First-principles data

optB86b-vdW on r²SCAN geometries gives dissolved Ge in Pd2Si (P-62m) (rich limits set by the pure elements or spontaneous vacancies, ignoring other compounds) (remark: the same calculation in r2SCAN missed its lab check; this route is in doubt) an equilibrium activation energy of diffusion by Pd vacancies, from its most stable site (Pd-rich) of 5.80 eV and an equilibrium activation energy of diffusion by Pd vacancies, from its most stable site (Si-rich) of 1.77 eV.